| formula | system | functional | remark | stretching force constant between sulfur and each of its 4 nearest silicon atoms [eV/Å²] |
|---|---|---|---|---|
| zinc blende GeSi | S on the Ge site, ordered model, neutral | HSE06 | rough, as its electronic state depends on the k-points; rough, as a distortion around the defect is nearly unstable; the force constants are rough | 0.6 |